Computed values

formula; space group; method; a-axis length [angstrom]; lattice parameter c [angstrom]; density [g cm⁻³]; average nearest-neighbor distance [angstrom]
C2 Ga1 Si1 Ti4; P-6m2; r²SCAN; 3.059; 13.06; 4.915; 2.268